Compound, Symmetry, System, Functional, Remark, Result, lab value
Sc4TiIr5(110) surface, P4/mmm, film thickness 6.5 Å, HSE, doubtful: it includes the strain energy of another functional's geometry, surface energy per unit area 2.15 J m-2, -
TiCoPdGa, I-4m2, "neutral Co antisite on the Pd site, 32-atom supercell, elemental reference states", GGA-PBEsol, -, formation energy 0.22 eV, -
Ti2ZrMoSe7Te, Pm, -, r²SCAN+rVV10, -, "near-Fermi-level density of states (DOS, window half-width ≈ 0.4 eV) 0.457 states/eV per atom", -
BaB2GeO6, R-3, -, GGA-PBEsol, -, Voigt–Reuss–Hill shear modulus 49.64 GPa; VRH-averaged elastic modulus E 130.8 GPa; single-crystal elastic constant C11 269.3 GPa; single-crystal elastic constant C12 79.56 GPa, -
FePt2Ni, P4/mmm, "Ag-on-Ni substitution, on 1 of 8 sublattice sites", HISS, "doubtful: the run may have ended in a false, metastable or unconverged electronic or spin state", "near-Fermi-level density of states (DOS, window half-width ≈ 0.4 eV) 0.251 states/eV per atom; DOS spin polarization near EF -26.83 %; net spin magnetic moment per cell 42.23 Bohr magnetons; largest single-site spin moment (m_max) 3.760 Bohr magnetons", -
rhombohedral Al4C3, R-3m, "Bi-on-Al substitution (site 1 of 2), on 1 of 28 sublattice sites", GGA-PBEsol, -, calculated widest gap in the density of states around EF 1.220 eV; calculated occupied-unoccupied gap 0.000 eV, undoped Al4C3 (R-3m): band gap = 3.0 eV (approximate value)
Cu7Zn2, -, "(10-10) film, about 12 Å thick, with Ag for the outermost Cu", HISS, -, "near-Fermi-level density of states (DOS, window half-width ≈ 0.2 eV) 0.219 states/eV per atom", -
Au2HgSiSTeSe2, Cm, -, r²SCAN, doubtful: it relaxed to a cell whose proportions differ from the given one's by over 8%, orientationally averaged effective hole mass (harmonic average) 0.493 m_e; ΔE_mix vs. Cm Au2HgSiSSe3 and Cm Au2HgSiSTe3 4.111 meV/atom, -